First-principles data

Q: What does DFT (PBEsol) give for orthorhombic Sc₂PSbO₈ (space group Cmmm)?
A: The V/N is 10.6 A^3/atom.